{"compound": "cubic Fe", "space_group": "Im-3m", "system": "substitutional Ni on the Fe site at the 1/2⟨111⟩ screw dislocation, Burgers vector b = 1/2⟨111⟩, ξ = ⟨111⟩, linear defect density of 1 per 7.4 Å", "method": "RPBE", "remark": "functionals differ widely in iron", "Hirshfeld-projected atomic moment of nickel at a bulk site, away from the dislocation [μB]": 0.93}